Computed values

- Ruddlesden-Popper Sr3Hf2O7, stress-free, space group Cmc21, the ideal Ruddlesden-Popper cell's axes a ≤ b: r²SCAN+rVV10 (remark: not checked against measurements) site-averaged Hf polar displacement δa 0.010 Å, mean Hf polar displacement ⟨ub⟩ 0.010 Å, polar displacement parallel to c averaged over hafnium sites 0.000 Å, polarization estimated from nominal ionic charges 3.8 μC/cm²